Formula & Case & Theory & Remark & Shortest bond length N-Al [Å] & Longest bond length N-Al [Å] \\
\hline
clean AlN(101̄0) surface & surface N atom (bonded to 4 Al; 0.1 Å below the adsorbate-free surface's top heavy atom; one of 2 alike) beside reacted hexafluorobutadiene (split into 3 × F (on Al) and C4F3 (on Al and N)), coverage 1.08 × 10¹⁴ cm⁻² & r²SCAN+rVV10 & other products may be lower & 1.84 & 1.93 \\